DFT-r2SCAN gives substitutional Al on the Si sublattice at the (211) twin boundary in C11b WSi2 (substitutional at a Si site 3.4 Å from the GB plane, one solute per 0.85 nm²) (remark: not checked against measurements) a bulk-to-segregation-site energy difference for the solute, substitutional in bulk WSi2 as reference (negative = exothermic segregation) of 0.11 eV.